Ca3MgSi2O8 (P21/c) was studied in an optimally tuned hybrid, where its calculated band gap equals 8.44 eV.
tetragonal BaReO4Cl (I-4) was studied in hybrid DFT (HSE06), where its calculated band gap equals 4.88 eV.
spinel Lu2MgSe4 was studied in r²SCAN+rVV10, where its calculated band gap equals 1.84 eV.
rhombohedral MgTiN2 (R-3m) was studied in r²SCANh, where its calculated band gap equals 1.25 eV.
Within hybrid DFT (HSE06), tetragonal Cs2Tl3I5Br2 (P4/mmm) is found to have a calculated band gap of 1.31 eV.
Within r²SCAN+rVV10, orthorhombic Cs2MnTe2 (Ibam) is found to have a calculated band gap of 2.49 eV.
Within hybrid DFT (HSE06), monoclinic AlSb2Te2BrCl4 (C2/c) is found to have a calculated band gap of 1.16 eV.
rhombohedral Ra3Nb2O8 (R-3m) was studied in r²SCAN+rVV10, where its calculated band gap equals 4.91 eV.
Within hybrid DFT (HSE06), NbSe2Br2 (C2/m) is found to have a calculated band gap of 1.80 eV.
Within DFT-PBE, monoclinic Na4SnO3 (Cc) is found to have a calculated band gap of 1.88 eV.
Within rev-vdW-DF2, orthorhombic KAuTe (Pmma) is found to have a calculated band gap of 1.33 eV.
YPaO4 (R-3m) was studied in DD-r²SCANH with spin-orbit coupling, where its calculated band gap equals 5.41 eV.
Within hybrid DFT (HSE06), KNaY2Te4 (R-3m) is found to have a calculated band gap of 1.91 eV.
Within DFT-PBE, Cs2TiN2 (Ibam) is found to have a calculated band gap of 0.71 eV.
rhombohedral CaHfO3 (R3c) was studied in hybrid DFT (HSE06), where its calculated band gap equals 6.40 eV.
cubic Tl2MoSiF6 (Fm-3m) was studied in hybrid DFT (HSE06), where its calculated band gap equals 0.54 eV.
Experimentally, Li2ZnGeS4 (α, orthorhombic) has a band gap of 4.07 eV. Li2ZnGeS4 (I-4) was studied in hybrid DFT (HSE06), where its calculated band gap equals 3.94 eV.
orthorhombic LiBiO2 (Ibam) was studied in hybrid DFT (HSE06), where its calculated band gap equals 3.20 eV.
Within DFT (r2SCAN), CsPrHgSe3 (Cmcm) (remark: 4f levels left out) is found to have a calculated band gap of 1.75 eV.
Within an optimally tuned hybrid with spin-orbit coupling, vacancy-ordered double perovskite Cs2HfBr6 (Fm-3m) is found to have a calculated band gap of 5.87 eV.
Within hybrid DFT (HSE06), NaAuO2 (C2/c) is found to have a calculated band gap of 3.28 eV.
Li2MoO4 (I-42m) was studied in DFT (r2SCAN), where its calculated band gap equals 4.86 eV.
orthorhombic NbOs2Ir (Cmcm) was studied in DFT (r2SCAN), where its calculated band gap equals 0.00 eV.
Within DD-r²SCANH with spin-orbit coupling, tetragonal Ba2Ca2As2O (I4/mmm) is found to have a calculated band gap of 1.27 eV.